| compound | case | theory | remark | solute-induced increase in specific grain boundary resistance [fΩ m²] | resistance-area product [fΩ m²] | R̄ (incident from (3 -4 0) grain) [%] | R̄ (incident from (2 -11 10) grain) [%] | Landauer conductance per unit cross-sectional area [×10¹⁵ S/m²] |
|---|---|---|---|---|---|---|---|---|
| bcc Mo asymmetric Σ75 (3 -4 0)/(2 -11 10) GB, 52.2° misorientation, with interstitial H | site no. 24 of 210 in order of increasing energy from a machine-learning potential, 0.67 solutes per nm² | PBEsol + Landauer transport | the same calculation in r2SCAN missed its lab check on pure metals' clean boundaries | 0.024 | 0.930 | 53.4 | 52.7 | 0.5707 |